Calculated properties

Crystal; Symmetry; Theory; Bulk modulus B [GPa]
CuBS2; Pca21; r2SCAN+rVV10; 126
Bi8Al2CrSi9O36; #6; DFT (r2SCAN); 55
NaSr5Ca2MnMo7O32; #81; r2SCAN+rVV10; 74
intermetallic NiIn3; #139; DFT (r2SCAN); 73
gallium aluminum telluride (GaAlTe2); #2; r2SCAN+rVV10; 22
Hf2(O2)(PO4)2; #64; DFT (r2SCAN); 171
Sc7Si6S; #59; DFT (r2SCAN); 107
barium nickel hafnium oxide (Ba2NiHfO6); #164; r2SCAN+U; 75
AcNi5; P6/mmm; DFT (r2SCAN); 135
tantalum antimonide (Ta2Sb); #129; DFT (r2SCAN); 59
Th2MoO4(AsO4)2; #15; DFT (r2SCAN); 56
LiNiVO4; Pnma; r2SCAN+U; 96
Al7BN8; #8; r2SCAN+rVV10; 223
cobalt aluminum silicide (Co3AlSi5); #15; DFT (r2SCAN); 181
intermetallic Ni3Ir13; #38; DFT (r2SCAN); 334
Heusler Co2FeGe; -; DFT (r2SCAN); 212
scandium hafnium titanium nitride (ScHf6TiN10); #8; DFT (r2SCAN); 249
intermetallic Pt5Cd3; #123; DFT (r2SCAN); 183
lithium silver arsenide (Li7Ag2As3); #185; r2SCAN+rVV10; 43
FeNi24Ga4Si3; Pm-3m; DFT (r2SCAN); 217
Cr4ZrN5; C2/m; DFT (r2SCAN); 245
intermetallic Mg3MnCo4Ni; #74; DFT (r2SCAN); 112
BaCaO2; Pnma; r2SCAN+rVV10; 87
Zr5CN4; I4/m; DFT (r2SCAN); 256